Formula  Space group  Method  Remark  Result
SbMnO₃  P6₃/mmc, hexagonal  r2SCAN  -  theoretical band gap 0.00 eV
BiGaTa2Se8  P2  PET-OMAD-S (machine-learned potential)  doubtful: it includes the strain energy of another functional's geometry  formation energy -0.52 eV/atom